[r2SCAN molecular dynamics] SiO2 (silicon(IV) oxide), Si PKA, α-quartz structure, bonded to 4 O, 180-atom cell at 0 K, kicked along [0.27 -1 0.73 -0.64], 49° from pointing at a bonded neighbour, on a line that passes 1.2 Å from the O atom 3.3 Å ahead, one trajectory after a recoil of 35.7 eV: distance of the struck atom from its site (at 36.33 fs) = 3.58 Å, distance of the struck atom from its site (at 56.17 fs) = 3.71 Å, distance of the struck atom from its site (at 81.84 fs) = 3.53 Å, distance of the struck atom from its site (at 124.63 fs) = 3.01 Å, distance of the struck atom from its site (at 185.98 fs) = 2.03 Å, distance of the struck atom from its site (at 275.88 fs) = 1.08 Å
[r2SCAN molecular dynamics] GaN (gallium mononitride) (space group P6_3mc, #186), Ga PKA, wurtzite structure, bonded to 4 N, 192-atom cell at 0 K, kicked along [-0.73 1 -0.27 -0.28], 43° from pointing at a bonded neighbour, on a line that passes 1.0 Å from the N atom 3.6 Å ahead, one trajectory after a recoil of 61.6 eV: distance of the struck atom from its site (at 5.17 fs) = 0.67 Å, distance of the struck atom from its site (at 7.8 fs) = 0.99 Å, distance of the struck atom from its site (at 11.43 fs) = 1.42 Å, distance of the struck atom from its site (at 17.21 fs) = 2.06 Å, distance of the struck atom from its site (at 25.97 fs) = 2.80 Å, distance of the struck atom from its site (at 38.97 fs) = 3.49 Å
[r2SCAN molecular dynamics] GaSb (gallium(III) antimonide) (space group F-43m, #216), Sb PKA, bonded to 4 Ga, 144-atom cell at 0 K, kicked about 3° off [110], 33° from pointing at a bonded neighbour, on a line that passes 0.2 Å from the Sb atom 4.3 Å ahead, one trajectory after a recoil of 15.7 eV: distance of the struck atom from its site (at 7.47 fs) = 0.37 Å, distance of the struck atom from its site (at 12.12 fs) = 0.59 Å, distance of the struck atom from its site (at 17 fs) = 0.81 Å, distance of the struck atom from its site (at 25.07 fs) = 1.14 Å, distance of the struck atom from its site (at 34.29 fs) = 1.46 Å, distance of the struck atom from its site (at 50.88 fs) = 1.96 Å
[r2SCAN molecular dynamics] WSe2 (tungsten(IV) selenide), Se PKA, 2H polytype, bonded to 3 W, 150-atom cell at 0 K, at r2SCAN+rVV10's lattice, kicked along [-1 0.04 0.96 0.42], 4° from pointing at a bonded neighbour, on a line that passes 0.2 Å from the W atom 2.5 Å ahead, one trajectory after a recoil of 35.7 eV: distance of the struck atom from its site (at 694.97 fs) = 0.50 Å, distance of the struck atom from its site (at 1040.55 fs) = 0.64 Å
[r2SCAN molecular dynamics] Sb2Te3 (antimony tritelluride), Sb PKA, tetradymite structure, bonded to 6 Te, 140-atom cell at 0 K, at r2SCAN+rVV10's lattice, kicked along [-0.49 -0.51 1 -0.26], 24° from pointing at a bonded neighbour, on a line that passes 1.3 Å from the Te atom 2.9 Å ahead, one trajectory after a recoil of 13.1 eV: distance of the struck atom from its site (at 78.09 fs) = 2.12 Å, distance of the struck atom from its site (at 113.96 fs) = 2.39 Å, distance of the struck atom from its site (at 172.74 fs) = 2.62 Å, distance of the struck atom from its site (at 261.74 fs) = 2.91 Å, distance of the struck atom from its site (at 389.24 fs) = 3.61 Å, distance of the struck atom from its site (at 576.74 fs) = 4.14 Å
[r2SCAN molecular dynamics] SiC (carborundum) (space group P6_3mc, #186), C PKA, 4H polytype, on one of the polytype's inequivalent sites, bonded to 4 Si, 192-atom cell at 0 K, kicked about 3° off [10-10], 59° from pointing at a bonded neighbour, on a line that passes 0.7 Å from the Si atom 3.5 Å ahead, one trajectory after a recoil of 32.6 eV: distance of the struck atom from its site (at 2.46 fs) = 0.55 Å, distance of the struck atom from its site (at 3.45 fs) = 0.77 Å, distance of the struck atom from its site (at 4.99 fs) = 1.09 Å, distance of the struck atom from its site (at 7.16 fs) = 1.51 Å, distance of the struck atom from its site (at 10.71 fs) = 2.14 Å, distance of the struck atom from its site (at 16.41 fs) = 2.83 Å